First-principles data

crystal & space group & system & theory & remark & result \\
\hline
Heusler HfPd$_{2}$Sn & Fm-3m, #225 & - & BEEF-vdW & - & wavenumber of the lowest-lying optical phonon at the Brillouin zone centre (negative if imaginary) 94.41 cm-1 \\
LaCoNiP$_{2}$ & I-4m2, #119 & -1% biaxial strain in the (001) plane & PET-OMat-S (machine-learned potential) & - & wavenumber of the lowest-lying optical phonon at the Brillouin zone centre (negative if imaginary) 110.9 cm-1 \\
ScTiRu & P-62m, #189 & - & PBEsol & - & wavenumber of the lowest-lying optical phonon at the Brillouin zone centre (negative if imaginary) 84.32 cm-1 \\
ordered Sb$_{2}$Se$_{2}$Te$_{0.5}$S$_{0.5}$ & P2/m, #10 & -1.5% biaxial strain in the (001) plane, other dimensions held & rVV10 & doubtful: differences from other cells or methods may come from unequal k-meshes, smearings or other settings & wavenumber of the lowest-lying optical phonon at the Brillouin zone centre (negative if imaginary) 20.16 cm-1 \\
ordered In$_{0.375}$Ga$_{0.625}$P$_{0.25}$As$_{0.75}$ & R3m, #160 & -0.8% biaxial strain in the (0001) plane & PBEsol & - & wavenumber of the lowest-lying optical phonon at the Brillouin zone centre (negative if imaginary) 25.65 cm-1 \\
BaLaZn$_{2}$Ga$_{2}$ & P-3m1, #164 & - & PBEsol & - & wavenumber of the lowest-lying optical phonon at the Brillouin zone centre (negative if imaginary) 50.06 cm-1; ab-plane electron-phonon resistivity at 300 K 37.13 μΩ-cm; ρ$_{ph}$(300 K) along c 119.2 μΩ-cm; electron-phonon coupling constant λ 0.369; conduction-electron mean free path at 300 K 6.590 nm \\
ordered Mg$_{0.6}$Zn$_{0.4}$Te & I-4m2, #119 & on the lattice of Cd3Zn2Te5 & r2SCAN & - & wavenumber of the lowest-lying optical phonon at the Brillouin zone centre (negative if imaginary) 36.03 cm-1 \\
Li2GeSSe2 & Imm2 & - & HSE06 & - & wavenumber of the lowest-lying optical phonon at the Brillouin zone centre (negative if imaginary) 50.15 cm-1 \\